Computed values

fluorite-type PtIn₂ by DFT-LDA => DOS within ~0.4 eV of EF 0.372 states/eV per atom
A15 V3Pd (space group Pm-3n), Fe substituting for Pd, 1 in 8 by PET-OMat-S (machine-learned potential) => substitution energy E_sub -0.4 eV
V₅IrGa₂ (space group I4/mmm) by r2SCAN meta-GGA => E_f -0.2 eV/atom
ordered InAs₀.₂₅Sb₀.₇₅(010) surface (space group C2/m), t_film = 10.4 Å by r2SCAN+D3(BJ)-ATM => work function 4.6 eV
Pt₆Ni₂Al(001) surface (space group C2/m), t_film = 7.7 Å by r2SCAN meta-GGA => work function 5.1 eV
Lu2Au2In (space group P4/mbm), (100) surface, 7.7 Å film by HISS => work function 3.7 eV
AlBiS₂ (space group P2/c) by HSE06 hybrid DFT (remark: doubtful: it includes the strain energy of another functional's geometry) => E_f -0.8 eV/atom
Cu3Si (space group Pm-3m), (111) surface, 6.2 Å film by HSE06 hybrid DFT => theoretical Eg 0.0 eV
ordered W₀.₄Mo₀.₆S₁.₈Se₀.₂, neutral S vacancy (site 8 of 9) in a sheet, vs. pure elements, 30 atoms/cell by optPBE-vdW (remark: doubtful: it includes the strain energy of another functional's geometry) => defect formation energy 2.7 eV
HfSnGe₂O₈ (space group Cmmm) by vdW-DF3-opt2 => theoretical Eg (direct) 1.864 eV
Li₂BaSiTe₄(100) surface (space group I-42m), t_film = 3.7 Å by HSEsol => VBM depth below vacuum 5.8 eV
Ba₂AgCu(010) surface (space group P2₁/m), t_film = 6.9 Å by HSE06 hybrid DFT => DOS within ~0.2 eV of EF 0.642 states/eV per atom